Calculations on Zn at the Σ11 (113)[1-10] symmetric tilt grain boundary in fcc Rh (1.19 solute atoms per nm²) with r²SCAN (remark: this method missed its lab check) yield a min. E_seg, E(most stable segregation site) − E(most stable site in bulk Rh) of -0.13 eV.